{"compound": "Nb2VCN2", "space_group": "Pm", "system": "O substituting for C (site 1 of 2), 1 in 4", "method": "DFT-r2SCAN", "near-Fermi-level density of states (DOS, window half-width ≈ 0.4 eV) [states/eV per atom]": 0.363}
{"compound": "Y4HfRh5", "space_group": "#123", "system": "(110) surface, 7.0 Å slab", "method": "DFT-PBEsol", "work function Φ [eV]": 3.76}
{"compound": "KV2Br3Cl3", "space_group": "Cm", "method": "DFT (LDA)", "net spin moment [μB per atom]": 0.56}
{"compound": "TaPt2S2Se4", "space_group": "Cm", "method": "r2SCAN+D3(BJ)", "atomic volume [Å³ per atom]": 20.7}
{"compound": "Cu4Zn3", "space_group": "#148", "method": "DFT-PBEsol", "near-Fermi-level density of states (DOS, window half-width ≈ 0.4 eV) [states/eV per atom]": 0.260}
{"compound": "Ba3Sr2CaPd3Ag3", "space_group": "C2", "method": "DFT-HSE06", "enthalpy of formation [eV atom⁻¹]": -0.46}
{"compound": "Y4CuZn2Ga", "space_group": "#166", "system": "Mg replacing Zn (Mg_{Zn}), 1 in every 8 substituted", "method": "DFT-r2SCAN", "substitutional energy [eV]": 0.67}
{"compound": "ordered W0.5Mo0.5GeSi", "space_group": "#38", "system": "(010) surface, 4.6 Å slab", "method": "DFT-r2SCAN", "surface formation energy [J/m^2]": 1.96}